Within r²SCAN+U, Cu2CeNaCl8 (space group P-1) is found to have a mean Na Bader volume of 9.6 Å^3, a mean Ce Bader volume of 17.9 Å^3, a mean Cu Bader volume of 13.9 Å^3 and a mean Cl Bader volume of 32.9 Å^3.
RhLiK2H6 (space group P-3m1) was studied in r²SCAN, where its mean K Bader volume equals 22.8 Å^3, its mean Li Bader volume equals 3.5 Å^3, its mean Rh Bader volume equals 17.9 Å^3 and its mean H Bader volume equals 11.9 Å^3.
FeMnMgO4 (space group P4122) was studied in r²SCAN+U, where its mean Mg Bader volume equals 4.5 Å^3, its mean Mn Bader volume equals 7.6 Å^3, its mean Fe Bader volume equals 9.6 Å^3 and its mean O Bader volume equals 13.0 Å^3.
Within r²SCAN, CrB-type CaSi (space group Cmcm) is found to have a mean Ca Bader volume of 15.0 Å^3 and a mean Si Bader volume of 32.4 Å^3.
CdTbCsTe3 (space group Cmcm) was studied in r²SCAN+rVV10, where its mean Cs Bader volume equals 39.3 Å^3, its mean Tb Bader volume equals 18.4 Å^3, its mean Cd Bader volume equals 22.1 Å^3 and its mean Te Bader volume equals 47.3 Å^3.
Within r²SCAN, Sn3La5Cl (space group P63/mcm) is found to have a mean La Bader volume of 25.9 Å^3, a mean Sn Bader volume of 42.5 Å^3 and a mean Cl Bader volume of 24.5 Å^3.
Within r²SCAN, GaPd2Sr2 (space group Immm) is found to have a mean Sr Bader volume of 20.4 Å^3, a mean Pd Bader volume of 28.1 Å^3 and a mean Ga Bader volume of 24.5 Å^3.
C10H12F2O2S (space group P21) was studied in r²SCAN+rVV10, where its mean C Bader volume equals 9.5 Å^3, its mean H Bader volume equals 5.9 Å^3, its mean O Bader volume equals 16.8 Å^3, its mean S Bader volume equals 15.3 Å^3 and its mean F Bader volume equals 15.7 Å^3.